DFT results

* copper [Fm-3m], cleavage along a (100) plane decorated with B interstitials, 1 B per 4 primitive in-plane unit cells (planar density 3.92 × 10¹⁴ cm⁻²), electrically neutral cell, fracture plane between layers initially 1.79 Å apart: DFT-r2SCAN decohesion stress at 2.2 Å opening without atomic relaxation 3.67 GPa